Task: estimate the HSE06 hybrid DFT result for As on Ga's site with added H near the interface of Al2O3 on As-terminated In0.5Ga0.5As(001) (8.3 Å into the In0.5Ga0.5As from interface 1, the upper As-terminated (001) face of In0.5Ga0.5As against Al2O3) (remark: one site in one model; this method missed its lab check).
Answer: isotropic hyperfine coupling constant A_iso of the 75As nucleus with the most spin density, charge state 0 203.5 MHz